Calculated properties

Calculations on the transition state of the gas-phase protolysis Rh(EtCp)(chd) + CH3OH → Rh(CH3O)(chd) + EtCpH (singlet path; EtCpH: 1-ethylcyclopentadiene, chd: 1,3-cyclohexadiene) with ωB97X-D3(BJ) yield a length of the forming H–C bond of 1.24 Å and a Mayer bond order between the bond-forming H and C atoms of 0.65.

Calculations on the product complex of the gas-phase protolysis Cu(P(CH3)3)Cp + HCOOH → Cu(P(CH3)3)(HCOO) + CpH (singlet) with ωB97X-D3(BJ) yield a separation of the hydrogen and carbon atoms between which the reaction forms a bond of 1.10 Å and a Mayer bond order of the H–C bond formed in the reaction of 0.91.

Calculations on the transition state of the gas-phase protolysis Rh(MeCp)(chd) + PH3 → Rh(PH2)(chd) + MeCpH (singlet path; MeCpH: 1-methylcyclopentadiene, chd: 1,3-cyclohexadiene) with ωB97X-D3(BJ) yield a length of the forming H–C bond of 1.38 Å and a Mayer bond order between the bond-forming H and C atoms of 0.46.

With ωB97X-D3(BJ), we obtain for the product complex of the gas-phase silylation Rh(EtCp)(cod) + SiH4 → Rh(SiH3)(cod) + EtCpH (singlet; EtCpH: 1-ethylcyclopentadiene, cod: 1,5-cyclooctadiene) a separation of the hydrogen and carbon atoms between which the reaction forms a bond of 1.09 Å and a Mayer bond order of the H–C bond formed in the reaction of 0.94.

With ωB97X-D3(BJ), we obtain for the transition state of the gas-phase protolysis Rh(cod)Cp + PH3 → Rh(PH2)(cod) + CpH (singlet path; cod: 1,5-cyclooctadiene) a length of the forming H–C bond of 1.36 Å and a Mayer bond order between the bond-forming H and C atoms of 0.46.

Calculations on the TS of the protolysis Al(C<sub>2</sub>H<sub>5</sub>)<sub>2</sub>Cl(g) + HCl(g) → Al(C<sub>2</sub>H<sub>5</sub>)Cl<sub>2</sub>(g) + C<sub>2</sub>H<sub>6</sub>(g) (singlet path) with ωB97X-D3(BJ) yield a length of the forming H–C bond of 1.67 Å and a Mayer bond order between the bond-forming H and C atoms of 0.16.